{"formula": "ScZr5N4", "sg": "C2/m, no. 12", "case": "dilute solid solution of beryllium", "xc": "r2SCAN", "solution energy of Be [eV]": 1.35, "enthalpy of solution of Be at saturation [eV]": 1.72, "V(cell with one Be solute) − V(pristine cell) [Å^3]": 7.7}